## AgGa2Li2(11-20) surface (R-3m, No. 166)
r2SCAN results
work function: 4.01 eV

## GaO6Sc3 (R-3, No. 148)
DD-RSH-CAM with spin-orbit coupling results
calculated difference between the lowest direct and fundamental band gaps (E_dir − Eg) in DD-RSH-CAM: 0.09 eV

## AsLaTe(102) surface (Pnma, No. 62)
r2SCAN+rVV10 results
remark: may be polar
surface energy γ: 0.86 J/m²

## BeHgS2 (I-42d, No. 122)
PBEsol, with the gap widened to HSE06's results
optical dielectric constant ε∞ with the gap opened to match HSE06: 6.4
static dielectric constant ε0 with a scissor correction to the HSE06 gap: 13.8

## Hf3N8Zr5 (P-3m1, No. 164)
r2SCAN results
mean linear thermal expansion coefficient at 300 K within the full quasi-harmonic approximation (r2SCAN): 6.2 10⁻⁶/K
r²SCAN fraction of the positive part of CTE(300 K) compensated by modes with γi < 0: 0.00 %
average αK_T from 300 to 1000 K calculated with r²SCAN: 5.47 MPa/K

## Ho3SnTe2 (Immm)
optB86b-vdW results
ρ: 8.40 g/cm^3
formation energy ΔEcp relative to the most competing phases: -13 meV atom⁻¹
DOS(EF): 0.32 per eV per atom

## CsMgNbO4 (F-43m)
HSE06 results
calculated electronic band gap: 5.55 eV

## KSbP2Se6 (P21)
a photodiode's simulation (drift-diffusion, with HSE06's gap and carriers and r2SCAN+rVV10's spectrum) results
remark: for evenly absorbed light, since the calculation absorbs none
PD bandwidth: 1.17 GHz
photocurrent density at saturation: 632.3 A/cm²

## Ga4Se7Sr (Pc, No. 7), temperature: 300
r2SCAN+rVV10 results
lattice thermal conductivity κL in the c direction at 300 K from the phonon BTE with the r2SCAN functional: 0.57 W/m·K

## LiN4ReSr2 (P2_1/m, No. 11)
MPB, on r2SCAN+rVV10 with the gap of HSE06 results
minimum wavelength for anomalous GVD in a waveguide: 703 nm

## AlBiCdTe (R3m, No. 160)
HSE06 results
calculated direct band gap: 0.65 eV
bandgap calculated with spin–orbit coupling (SOC): 0.09 eV

## Co2Ge3Sc3 (Cmcm, No. 63)
r2SCAN+rVV10 results
largest atomic magnetic moment: 1.05 μ_B
magnetic polarization J: 0.00 T
absolute value of the spin polarization at EF: 0.00 %
energy of the lowest non-ferromagnetic order relative to the ferromagnetic state: -6 meV per magnetic atom